| Crystal | Symmetry | Functional | Formation energy [eV/atom] |
|---|---|---|---|
| pyrite-type CdS2 | - | PBE | -0.34 |
| Ba3In2S5I2 | No. 139 | r2SCAN | -1.62 |
| Ca3YSb3 | No. 161 | r2SCAN+rVV10 | -1.30 |
| BaYAgTe3 | No. 63 | HSEsol | -1.49 |